First-principles data

orthorhombic TiCrSn2O8 in Immm, no. 71 by LDA (remark: doubtful: it includes the strain energy of another functional's geometry) → formation energy referenced to the Cmmm phases of CrSnO4 and TiSnO4 21.17 meV atom⁻¹